r2SCAN meta-GGA predicts that Ti5Ga6 (Immm) has a Ti 3d projected DOS at the Fermi level (states/eV per Ti atom) of 0.85, a Ga 4s projected DOS at the Fermi level (states/eV per Ga atom) of 0.016 and a Ga 4p projected DOS at the Fermi level (states/eV per Ga atom) of 0.15.
HSE06 hybrid DFT gives the strontium cerium titanium oxide Sr2CeTi2O7 (No. 139) a calculated band gap Eg of 0.0 eV.
HSE06 hybrid DFT gives Sn5TeS4 (No. 12) a calculated band gap Eg of 0.0 eV.
r2SCAN+rVV10 gives Cs3As2S4 (No. 15) an occupied S 3p band centre relative to EF of -2.12 eV.
r2SCAN meta-GGA gives YbRhIn intermetallic (No. 62) a 5d-projected electron count per Yb site in the occupied bands of 1.8, an occupied Yb 5d band centre relative to EF of -2.83 eV, a 4f-projected electron count per Yb site in the occupied bands of 13.7, an occupied Yb 4f band centre relative to EF of -0.31 eV, a 4d-projected electron count per Rh site in the occupied bands of 8.5 and an occupied Rh 4d band centre relative to EF of -2.13 eV.
r2SCAN meta-GGA predicts that ZrIrPtCu intermetallic (No. 47) has an optical dielectric constant (real part, 633 nm) of 17 and an imaginary part of the dielectric function at 633 nm of 41.
r2SCAN meta-GGA gives Ni5Ga2Al (Cmmm) an interband imaginary permittivity ε″ at 0.5 eV of 66, an interband imaginary permittivity ε″ at 0.75 eV of 56, an interband imaginary permittivity ε″ at 1 eV of 43, an interband imaginary permittivity ε″ at 1.25 eV of 41, an interband imaginary permittivity ε″ at 1.5 eV of 32 and an interband imaginary permittivity ε″ at 2 eV of 16.
r2SCAN meta-GGA gives Mg8Pd (I4/mmm) (remark: metallic, and in good metals electrons carry most of the heat) a K/μ of 1.94, a compressional wave velocity of 5.36 km/s, a sound velocity vT (shear mode) of 2.96 km/s, a mean sound velocity vm of 3.30 km/s, a Debye temperature of 359 K and a minimum lattice thermal conductivity of 0.84 W/(m·K).
r2SCAN meta-GGA gives CaMgAu2Al2 intermetallic (No. 164) a 11 component of the elastic stiffness tensor in Voigt notation of 165 GPa, a 12 component of the elastic stiffness tensor in Voigt notation of 71.1 GPa, a 13 component of the elastic stiffness tensor in Voigt notation of 36.4 GPa, a 33 component of the elastic stiffness tensor in Voigt notation of 82.5 GPa, a 44 component of the elastic stiffness tensor in Voigt notation of 27.6 GPa and a 14 component of the elastic stiffness tensor in Voigt notation of 1.9 GPa.
r2SCAN meta-GGA gives the 119Sn Mössbauer spectrum of Ba3Ga4Sn4 intermetallic (No. 71) an average Mössbauer isomer shift (IS) referenced to CaSnO3 or SnO2 of 2.13 mm/s.
r2SCAN+rVV10 predicts that Ru(NH3)2(NO)Cl3 (No. 14) has a volume per atom of 13 Å^3/atom.
r2SCAN meta-GGA gives Ba3RhGa3 intermetallic (No. 12) a closest Rh–Ga contact distance of 2.53 Å, a NN Ga–Ga separation of 2.83 Å, a closest Ba–Rh contact distance of 3.29 Å and a closest Ba–Ga contact distance of 3.34 Å.